Calculated properties

r2SCAN+rVV10 with HSE06 band edges predicts that a BN(0001) (P6₃/mmc)/Li₂O(111) (Fm3̄m) junction has a VBO (BN − Li₂O) of -1.47 eV and a CBO (BN − Li₂O) of -2.62 eV.

r2SCAN with HSE06 band edges predicts that a Pt₂Si contact to SiGe(110) has an electron injection barrier of 0.890 eV and a hole injection barrier of 0.144 eV.

r2SCAN+rVV10 with HSE06 band edges predicts that the RuO₂(110)/1L WSSe (S side down) junction (remark: this method failed a lab check: a barrier's change between two contacts, against spectra) has an electron injection barrier of 1.38 eV and a hole injection barrier of 0.546 eV.

r2SCAN+rVV10 gives HoTl(110) (Pm3̄m)/TiO₂(101) (I4₁/amd) (remark: this method failed a lab check: work of separation) a work of separation of 2.14 J m-2.

DFT (r2SCAN) gives Ti₂Si [P6₂22, hexagonal] a maximum atomic magnetic moment μ_max of 0.23 μ_B, a μ_0M of 0.00 T and an abs(P(E_F)) of 2 %.

DFT (r2SCAN) predicts that α-ZrSi [Pnma] has a net magnetization of 0.00 μB/atom.

DFT (r2SCAN) predicts that cubic dititanium carbide has an E_f of -0.75 eV per atom.

r2SCAN with hybrid band edges gives GaN covered by a-Al₀.₇Ti₀.₃O₁.₆₅ (remark: a learned potential made the glass) a VBO (barrier for holes) of 1.26 eV.

r2SCAN+rVV10 gives Co(0001) (P6₃/mmc)/MgTiO₃(0001) (R3̄) (remark: this method failed a lab check: work of separation) a work of separation of 0.837 J m-2.

r2SCAN with HSE06 band edges gives a La₃Pt electrode on a-Al₂O₃ (remark: a learned potential made the glass; doubtful) a hole injection barrier of 4.96 eV.

r2SCAN+rVV10 with HSE06 band edges gives a HfO₂(101̄) (P2₁/c)/BaTiO₃(110) (P4mm) junction a VBO (HfO₂ − BaTiO₃) of -0.239 eV and a CBO (HfO₂ − BaTiO₃) of 2.14 eV.

r2SCAN+rVV10 predicts that ZnV₂O₆(101̄) (C2/m)/Rb₂ZnCl₄(001) (Pnma) has a work of separation of 0.482 J m-2, a minimum atom–atom distance between film and substrate of 2.42 Å and an interfacial dipole shift of 1.72 eV.

DFT (r2SCAN) gives a PtSi contact to Cd₂SeTe(001) an interfacial energy γ of 0.823 J m-2.

DFT (r2SCAN) gives ErZrIr₆ [P4/mmm, tetragonal] an E_f of -0.68 eV per atom.

r2SCAN+rVV10 gives Fm-3m LiCl(100) on Fm-3m KBr(100) a work of separation of 0.198 J m-2, a minimum atom–atom distance between film and substrate of 2.67 Å and an interfacial dipole shift of 0.186 eV.

r2SCAN+rVV10 with HSE06 band edges predicts that the As(011̄2)/1L ZrS₂ junction (remark: this method failed a lab check: a barrier's change between two contacts, against spectra) has an electron injection barrier of 0.262 eV and a hole injection barrier of 1.72 eV.

r2SCAN+rVV10 with HSE06 band edges predicts that a TiCoSb(110) (F4̄3m)/CaMg₂N₂(101̄1) (P3̄m1) junction has a VBO (TiCoSb − CaMg₂N₂) of 1.54 eV and a CBO (TiCoSb − CaMg₂N₂) of -0.369 eV.

DFT (r2SCAN) gives CuBeAlSi2S7 [P31] an E_f of -0.83 eV per atom.

r2SCAN+rVV10 predicts that CuS₂(100) (Pa3̄)/Al₂O₃(0001) (R3̄c) (remark: this method failed a lab check: work of separation) has a work of separation of 0.593 J m-2.

r2SCAN+rVV10 predicts that Na₂Te(111) (Fm3̄m)/P(010) (Cmce) has a work of separation of 0.395 J m-2, a minimum atom–atom distance between film and substrate of 2.98 Å and an interfacial dipole shift of -0.777 eV.

r2SCAN+rVV10 gives Na₃As(0001) (P6₃/mmc)/TiCoSb(100) (F4̄3m) a work of separation of 0.956 J m-2, a minimum atom–atom distance between film and substrate of 2.40 Å and an interfacial dipole shift of -1.89 eV.

r2SCAN+rVV10 with HSE06 band edges gives a ZnWO₄(110) (P2/c)/La₂SiO₅(101̄) (P2₁/c) junction a VBO (ZnWO₄ − La₂SiO₅) of -0.779 eV and a CBO (ZnWO₄ − La₂SiO₅) of -2.67 eV.

r2SCAN+rVV10 gives Zr(0001) bonded to BaO-terminated BaZrO₃(001) an interlayer distance at the interface of 2.55 Å.

r2SCAN+rVV10 predicts that SnF₄ in bilayer form has a work of separation of 0.519 J m-2, an in-plane interlayer spring constant per unit area (k_∥) of 59.6 GPa/nm and an interlayer distance between facing atomic planes of 0.051 Å.